tetragonal Ta₂NbMo₃ [No. 123]; PET-OMat-S (machine-learned potential); polycrystalline shear modulus in the Voigt-Reuss-Hill approximation 58.17 GPa; VRH-averaged elastic modulus E 160.3 GPa; elastic stiffness coefficient c11 343.8 GPa; elastic stiffness coefficient c12 155.3 GPa; elastic stiffness coefficient c13 155.5 GPa; elastic stiffness coefficient c33 345.1 GPa
Fr2AgInCl6 [Fm-3m], O substituting for Cl, 1 in 24; r2SCANh (remark: doubtful: the run may have ended in a false, metastable or unconverged electronic or spin state); computed width of the largest electronic gap close to E_F 2.022 eV; computed occupied-unoccupied gap 0.000 eV; largest local magnetic moment (spin contribution) 0.735 μB
tetragonal CaHfNi₂ [No. 123]; r²SCAN; unit-cell parameter a 3.230 Å; unit-cell parameter c 6.846 Å
Cs3RbBr4 [I4/mmm], Na substituting for Rb, 1 in 5; optB88-vdW (remark: doubtful: it includes the strain energy of another functional's geometry); energy of substitution 1.02 eV
Ti2Ru4PtAl3 [R3m]; vdW-DF2 (remark: doubtful: it includes the strain energy of another functional's geometry); formation enthalpy -0.79 eV atom⁻¹
tetragonal Sr₂Ir₂GaGe [No. 99]; BEEF-vdW; volume per atom 23.9 Å^3/atom
cubic Zn₃PbS₄ [No. 221]; SCAN; density of states within about 0.4 eV of the Fermi energy 0.142 states/eV per atom
monoclinic Ga₆PSb₃As₂ [No. 5]; r2SCAN+D4 (remark: doubtful: it includes the strain energy of another functional's geometry); formation enthalpy -0.29 eV atom⁻¹
orthorhombic TaIrSi [No. 62], Sc incorporated on the Ta sublattice, site fraction 1/8; DFT-LDA; density of states within about 0.4 eV of the Fermi energy 0.398 states/eV per atom
monoclinic Ca₄AsP₇ [No. 8]; AM05; density of states within about 0.4 eV of the Fermi energy 0.190 states/eV per atom
orthorhombic yttrium sesquitelluride (010) surface [No. 70], 12.1 Å thick film; HISS; ionization potential 5.72 eV
tetragonal VPt₃Zn₂ [No. 123]; vdW-DF3-opt1; computed electronic band gap 0.00 eV
monoclinic Y₆C₂PS₃ [No. 12]; GGA-PBEsol; volume per atom 19.4 Å^3/atom
tetragonal AgSn₄ (101) surface [No. 125], 8.8 Å thick film; r2SCAN+SOC; WF 4.18 eV
rhombohedral Zn₂In₂O₅ (112̄0) surface [No. 160], 5.2 Å thick film; HSE; conduction band minimum below the vacuum level 4.04 eV
SrCaZnAs2 [Cmc21], (110) surface, 8.2 Å film; HSE; computed lowest direct band-gap energy E_dir 1.597 eV
orthorhombic InGa₄Sb₅ (100) surface [No. 44], 8.8 Å thick film; HSE; ionization potential 4.91 eV
orthorhombic SrNi₂Ga₂ [No. 70]; r²SCAN; unit-cell parameter a 5.774 Å; b lattice parameter 10.39 Å; unit-cell parameter c 12.42 Å; theoretical density 6.137 g/cm^3; mean nearest-neighbour (NN) spacing 2.522 Å; shortest nearest-neighbor distance 2.353 Å
monoclinic Mg₄Ti₂SiGeN₈ [No. 6]; AM05 (remark: doubtful: it includes the strain energy of another functional's geometry); formation enthalpy -1.16 eV atom⁻¹
tetragonal Mg₈YZn₄ [No. 139], Cd incorporated on the Mg sublattice (14-fold site), site fraction 1/32; DFT-LDA (remark: doubtful: it includes the strain energy of another functional's geometry); energy of substitution -0.18 eV
Mg2MnCl6 [C2/m]; rVV10; bulk modulus B_0 25 GPa
hexagonal Ba₃SrTa₂O₉ [No. 176]; r²SCAN; computed width of the largest electronic gap close to E_F 4.635 eV; computed occupied-unoccupied gap 4.635 eV
tetragonal TiAu₂ (101) surface [No. 139], 12.7 Å thick film; GGA-PBEsol; density of states within about 0.2 eV of the Fermi energy 0.894 states/eV per atom; degree of spin polarisation around E_F 18.33 %; largest local magnetic moment (spin contribution) 0.322 μB
trigonal Ru₃RhPt₂ (112̄0) surface [No. 156], 5.4 Å thick film; r²SCAN; surface formation energy 2.87 J/m^2
trigonal Co₂PtTe₆ (112̄0) surface [No. 162], 6.7 Å thick film; HSE; computed electronic band gap 0.00 eV
HfRhSi, slab cut parallel to the (100) plane, thickness ~13 Å, Nb replacing the outermost Hf atoms; DFT-LDA; density of states within about 0.2 eV of the Fermi energy 0.737 states/eV per atom; degree of spin polarisation around E_F 0.16 %; largest local magnetic moment (spin contribution) 0.056 μB
Ni4ZnO5, (001) film, about 7 Å thick ({110} on the underlying cubic axes), with Fe for the outermost Ni; PBEsol+U; conduction band minimum below the vacuum level 3.93 eV
Te2BiAsCl2 [Cm]; r2SCAN+D3(BJ); directionally averaged hole effective mass (harmonic mean) 0.686 m0; energy relative to the composition-weighted average of TeAsCl and TeBiCl in their P63mc forms -0.465 meV/atom
cubic IrRhAl₂ (110) surface [No. 225], 6.3 Å thick film; MACE-MPA-0 (machine-learned potential); surface formation energy 1.94 J/m^2
1T-niobium(IV) telluride; optPBE-vdW; density of states within about 0.4 eV of the Fermi energy 0.605 states/eV per atom
cubic MnRhSb (110) surface [No. 216], 4.2 Å thick film; vdW-DF2 (remark: doubtful: it includes the strain energy of another functional's geometry); surface formation energy 0.87 J/m^2
B2 VRu; optB88-vdW; density of states within about 0.4 eV of the Fermi energy 1.756 states/eV per atom